Calculated properties

Crystal	Case	Theory	Remark	Binding energy against the free atom (positive if bound) [eV]
a single Pd adatom on monolayer 1T-SnS2	unreacted with the surface	PBEsol	the same calculation in r2SCAN+rVV10 missed its lab check	3.88
single Sb adatom on clean Ge(100)-p(2×2) with buckled dimers	no chemical reaction with the support	rev-vdW-DF2	the same calculation in r2SCAN+rVV10 missed its lab check; may include a change of the surface itself; the intact adatom is only metastable	2.79
single Pd adatom on α-cristobalite SiO2(101) with 2.4 OSiMe3 and 2.4 OH per nm²	no chemical reaction with the support	r²SCAN+rVV10	this method missed its lab check; may include a change of the surface itself; an atom lies within the surface; rests on an intact structure that is metastable against reacting with the surface	1.89
one Re atom on the otherwise adsorbate-free, distorted (100) surface of cubic TaN	no chemical reaction with the support	PBEsol	the same calculation in r2SCAN+rVV10 missed its lab check; rests on an intact structure that is metastable against reacting with the surface; a soft, vacancy-free slab, unlike the real crystal	4.99
single W adatom on hydroxylated monoclinic HfO2(-111), with 2.3 terminal OH and 2.3 bridging OH per nm²	no chemical reaction with the support	rev-vdW-DF2	the same calculation in r2SCAN+rVV10 missed its lab check; rests on an intact structure that is metastable against reacting with the surface	2.69
one Ti atom adsorbed on (2×1)-O/Mo(110) with 1/2 ML O at 3-fold hollow sites	any adsorbate–surface reaction included	RPBE	the same calculation in r2SCAN+rVV10 missed its lab check; it reacts with the surface, and a lower structure may well be missing	5.01
single Sb adatom on β-Si3N4(10-10) with 4.5 NH2 and 4.5 NH per nm²	no chemical reaction with the support	HSE06+D3(BJ)//r²SCAN+rVV10	the same calculation in r2SCAN+rVV10 missed its lab check	0.59
a single Sn adatom on Ru(0001), with a full layer of H in fcc hollows	unreacted with the surface	RPBE	the same calculation in r2SCAN+rVV10 missed its lab check; includes the adatoms' reaction with the surface's H	2.79